Ca4Pd2N in I4/mmm, (100) surface, 4.7 Å film
functional: PET-OMat-S (machine-learned potential)
surface energy: 0.51 J/m²

trigonal GeNi₄SiSr₂ (10-10) in No. 164, slab thickness = 7.0 Å
functional: GAM
remark: doubtful: it includes the strain energy of another functional's geometry
surface energy: 1.23 J/m²

tetragonal Ta-Nb-W compound Ta₄NbW₅ (101) in No. 123, slab thickness = 9.4 Å
functional: SG4
remark: doubtful: it includes the strain energy of another functional's geometry
surface energy: 3.82 J/m²

chalcopyrite lithium aluminum ditelluride (110), slab thickness = 20.2 Å
functional: HISS
remark: doubtful: it includes the strain energy of another functional's geometry
surface energy: 0.40 J/m²

orthorhombic Sr-Mg-Bi compound Sr₂MgBi₂ (110) in No. 36, slab thickness = 9.4 Å
functional: optB88-vdW
remark: doubtful: it includes the strain energy of another functional's geometry
surface energy: 0.88 J/m²

Zr3TaC2N2 in R-3m, (11-20) surface, 6.4 Å film
functional: r²SCAN
surface energy: 3.16 J/m²

monoclinic gallium(I) tetrachloroaluminate (GaAlCl₄) in No. 14, (001) surface, slab thickness = 4.7 Å
functional: SevenNet-l3i5 (machine-learned potential)
surface energy: 0.01 J/m²

tetragonal Ti-Al-Pb compound Ti₅AlPb₂ (100) in No. 140, slab thickness = 10.6 Å
functional: r²SCAN
surface energy: 1.54 J/m²

tetragonal Sc-Zr-In compound Sc₂ZrIn (100) in No. 119, slab thickness = 8.7 Å
functional: SCAN+rVV10
remark: doubtful: it includes the strain energy of another functional's geometry
surface energy: 1.53 J/m²

Mo3CoNi2Si3 in Imm2, (100) surface, 5.5 Å film
functional: HSE06
remark: doubtful: it includes the strain energy of another functional's geometry
surface energy: 2.07 J/m²

α-tantalum metal (001), slab thickness = 8.2 Å
functional: PBEsol
surface energy: 2.77 J/m²
measured: Ta (Im-3m): mean surface energy = 2.5 J/m² (solid at melting point)

rhombohedral Sr-Rh-Zn-In compound SrRhZnIn (11-20) in No. 160, slab thickness = 4.4 Å
functional: HSEsol
remark: doubtful: it includes the strain energy of another functional's geometry
surface energy: 0.84 J/m²

tetragonal W-Mo compound WMo (100) in No. 129, slab thickness = 11.1 Å
functional: N12
remark: doubtful: it includes the strain energy of another functional's geometry
surface energy: 3.36 J/m²

hexagonal SrRu₂O₆ (strontium ruthenium oxide) in No. 193, (10-11) surface, slab thickness = 4.1 Å
functional: PBEsol
surface energy: 0.81 J/m²

tetragonal Pd-Cu compound Pd₅Cu₄ (101) in No. 139, slab thickness = 6.7 Å
functional: PET-OMat-S (machine-learned potential)
surface energy: 1.52 J/m²

orthorhombic Hg₂S₂Te₃Zn₃ (010) in No. 44, slab thickness = 6.4 Å
functional: MS0
remark: doubtful: it includes the strain energy of another functional's geometry
surface energy: 0.26 J/m²

monoclinic Zr-Co-Ga compound Zr₂CoGa (010) in No. 11, slab thickness = 7.5 Å
functional: LDA
remark: doubtful: it includes the strain energy of another functional's geometry
surface energy: 2.04 J/m²

orthorhombic titanium monoaluminide (TiAl) in No. 51, (010) surface, slab thickness = 13.5 Å
functional: AM05
remark: doubtful: it includes the strain energy of another functional's geometry
surface energy: 1.80 J/m²

monoclinic AsBaSb (010) in No. 11, slab thickness = 8.5 Å
functional: r²SCAN+SOC
remark: doubtful: it includes the strain energy of another functional's geometry
surface energy: 0.38 J/m²

cubic TaGe (tantalum germanide) in No. 198, (001) surface, slab thickness = 7.6 Å
functional: r²SCAN+SOC
remark: doubtful: it includes the strain energy of another functional's geometry
surface energy: 2.02 J/m²

rhombohedral Cs-Li-Tl-Bi compound CsLiTlBi (11-20) in No. 160, slab thickness = 7.3 Å
functional: HSE06
surface energy: 0.27 J/m²

WV2O6 in P42/mnm, (001) surface, 12.9 Å film
functional: PBEsol
surface energy: 1.34 J/m²

monoclinic Ba₆N₂P (010) in No. 12, slab thickness = 6.2 Å
functional: HSE06
remark: doubtful: it includes the strain energy of another functional's geometry
surface energy: 0.30 J/m²

monoclinic Ce-Ru-Sn compound CeRuSn (010) in No. 12, slab thickness = 7.1 Å
functional: PBEsol
surface energy: 1.32 J/m²